Computed values

1. ordered CdSe0.5Te0.5 (P3m1, #156): PBEsol C33 77.12 GPa, C44 12.05 GPa, Poisson's ratio from the Hill-averaged bulk and shear moduli 0.360, v_L (polycrystal) 3.362 km s⁻¹, shear sound speed (polycrystalline) 1.573 km s⁻¹, θ_D from the mean sound velocity 168.0 K